Simulation summary

At the optB88-vdW//rev-vdW-DF2 level, RuO4(ads) → RuO3(ads) + O(ads) on Ru(10-15) at an O precoverage of 8.9 nm⁻² (1.35 nm² cell) (remark: the same calculation in rev-vdW-DF2 missed its lab check on clean surfaces' barriers; the barrier may be too high, as the path starts above the reactants' lowest state; the layer rearranges into a higher form than its reference, and a lower one may exist; the search may have missed a lower arrangement of the layer; the saddle is mainly another motion than the bond's breaking) shows a transition-state energy relative to the gas-phase reactant of -3.11 eV and a coverage-induced shift of the transition-state energy from its clean-surface value, both relative to the gas phase of 3.34 eV.

At the DD-RSH-CAM level, Cr_Ga in monoclinic Al7GaN8 [Cm] (an ordered alloy) shows a nearest-neighbor Cr-N distance (charge state +1) of 1.85 Å, a Cr off-site displacement, q = +1 of 0.03 Å, a nearest-neighbor Cr-N distance (charge state 0) of 1.95 Å, a Cr off-site displacement, q = 0 of 0.06 Å, a nearest-neighbor Cr-N distance (charge state -1) of 2.04 Å and a Cr off-site displacement, q = -1 of 0.01 Å.

At the r2SCAN+SOC level, orthorhombic NiYSi3 [Cmmm] (r2SCAN structure, axes a < c < b) shows a ballistic-limit conductance per cross-sectional area, current crossing the (111) plane of 0.419 ×10¹⁵ S/m².

At the LC-ωPBE-D3(BJ)/SMD//B3LYP-D4 level, aq. HO2⁻ oxidation of Si(SiH3)(OH)2-SiH3 (Si-Si bond, Si cluster model) (3 further explicit waters, etchant at 1 mol/L, multistep oxidation) (remark: this method missed its lab check) shows a Gibbs energy change ΔG for forming the prereaction complex from the separated reactants at 25 °C of -13.4 kJ/mol, a first transition-state free energy referenced to the reactants at infinite separation (silicon–oxygen bond formation, 25 °C) of 20.3 kJ/mol, a free energy of the adduct intermediate relative to the isolated reactants at 25 °C of 9.7 kJ/mol, a TS2 free energy at 25 °C referenced to infinitely separated reactants (Si-O bond making, Si-Si and O-O bond breaking, 3 H transfers) of 32.0 kJ/mol and a G_rel of the product complex (25 °C, reference: infinitely separated reactants) of -552.2 kJ/mol.

At the DLPNO-CCSD(T)/CBS//B3LYP-D4 plus ωB97M-V/SMD solvation level, the aqueous reaction H2O + Sn(OH)3(OGa(OH)2(H2O)) → Ga(OH)3(H2O) + Sn(OH)4 (undissociated molecules at 1 mol/L in pure water, no explicit solvent) (remark: checked against only a few measurements) shows a ΔG of reaction (25 °C) of -0.9 kJ/mol.

According to LAK + Boltzmann transport, fcc Ir(100) with one adsorbed Ir atom per cell (118 Å² surface cell) (remark: the same calculation in r2SCAN missed its lab check) has a 1 - p (0 for a specular surface) of 0.490, a resistivity size-effect coefficient per surface, Δρ × t, thick-film limit of 3.68 μΩ cm nm, a diffuse scattering cross section per defect of 26.5 Å² and an excess ρ·t over the clean surface for a normalized defect density of 1 nm⁻² of 1.99 μΩ cm nm.

At the DD-PBE0 on HSE06 geometries level, interstitial O next to interstitial O in monoclinic HfO2 [P21/c] (charge +1, spin 1/2, about C1 symmetry, nucleus: O with 1 O at 1.37 Å and 3 Hf at 2.18 to 2.35 Å, 1.37 Å from the atom with the most spin) shows a ¹⁷O A_iso of -16.0 MHz, an anisotropic ¹⁷O hyperfine coupling constant b (A∥ = a + 2b) of -27.3 MHz, an electric quadrupole interaction constant eQV_zz/h of O-17 of -15.6 MHz and a Voronoi atomic spin population ρ of 0.132 electrons.

According to r2SCAN+rVV10, B_Te in rhombohedral dibismuth tritelluride [R-3m] (on the 6c site with 3 Bi + 2 Te neighbours at a mean 3.36 Å) has a nearest-neighbor B-Te distance (charge state +3) of 2.29 Å, a B off-site displacement, q = +3 of 2.75 Å, a nearest-neighbor B-Te distance (charge state -1) of 2.30 Å, a B off-site displacement, q = -1 of 2.69 Å, a nearest-neighbor B-Bi distance (charge state -2) of 2.38 Å and a B off-site displacement, q = -2 of 0.68 Å.

According to rev-vdW-DF2, MoOCl2(ads) → MoCl2(ads) + O(ads) on hexagonal MoSi2(10-11) (Si termination) (remark: this method missed its lab check) has a forward activation barrier from the adsorbed reactant of 1.19 eV.

According to rev-vdW-DF2, the band of the umbrella of NH3 bonded to Ga (3 modes per cell) on GaN(0001) with a full mixed monolayer on the first-layer Ga atoms (75% NH2, 25% NH3) (1.0 nm² cell) (remark: not checked against measurements; the slab has an unscreened polarization field) has a per-cell infrared absorption intensity for light polarized normal to the surface of 91 km/mol.

At the r2SCAN-D4//ωB97X-D3(BJ) level, dissociative electron attachment to gas-phase SOCl yielding SO⁻ + Cl (remark: not checked against measurements) shows a thermochemical onset at 0 K of 1.47 eV.

According to rev-vdW-DF2, CH3CH(CH2)CH3(ads) → CH3C(CH2)CH3(ads) + H(ads) on Al-terminated γ-TiAl(110) has a d(C–H) at the transition state for the bond being cleaved of 1.60 Å, an imaginary frequency of the transition state (magnitude, rigid slab) of 955 cm^-1, a net adsorbate charge at the transition state from Bader analysis of -0.89 e and a ΔE_ZPE‡ for the forward reaction of -0.17 eV.

According to TASK, orthorhombic Pt2MgCa2 [Immm] (remark: not checked against measurements) has a ρλ along the a axis at constant λ of 13.2 ×10⁻¹⁶ Ω m², a ρλ along the b axis at constant λ of 12.4 ×10⁻¹⁶ Ω m², a c-axis ρ₀λ figure of merit in the constant-mean-free-path approximation of 20.5 ×10⁻¹⁶ Ω m² and a direction-averaged ρ₀λ product (constant mean free path approximation) of 14.6 ×10⁻¹⁶ Ω m².

According to DFT (LDA), Lu-doped wurtzite GaN with Lu on 25% of cation sites (stress-free, one quasi-random Ga36Lu12N48 cell, single domain) (remark: not checked against measurements) has an elastic stiffness C11 of 283 GPa, an elastic stiffness C12 of 139 GPa, an elastic stiffness C13 of 123 GPa, an elastic stiffness C33 of 261 GPa and an elastic stiffness C44 of 75 GPa.

At the RPBE on r2SCAN geometries level, migration of the Mo vacancy in orthorhombic molybdenum mononitride (MoN) [Pnma] (self-diffusion, axes b < c < a, rich limits set by the pure elements or spontaneous vacancies, ignoring other compounds) (remark: the same calculation in r2SCAN missed its lab check; the perfect host can distort, which makes this less sure; a lower path may be missing; diffusion in real samples may be far faster) shows a Q with thermal equilibrium vacancies (Mo-rich limit) of 3.19 eV and a Q with thermal equilibrium vacancies (N-rich limit) of 2.75 eV.

At the RPBE//rev-vdW-DF2 level, the reaction Al(iPr-amd)Cl2* → Al(iPr-amd)Cl* + Cl* on Al/Co-terminated CoAl(110) (iPr-amd: N,N'-diisopropylacetamidinate) (remark: this method puts whole depositions too far uphill; the program warned about an electronic state) shows a ΔE of reaction with adsorbates at infinite separation of -1.50 eV.